With r2SCAN on HSE06 geometries, we obtain for Ti(Hf)-O(i) in baddeleyite-type hafnia (q = +1, S = 1/2, approximately C1 symmetry) a net spin on all the Hf atoms of -0.02 electrons, a net spin on all the O atoms of 1.03 electrons and a net spin on all the Ti atoms of -0.01 electrons.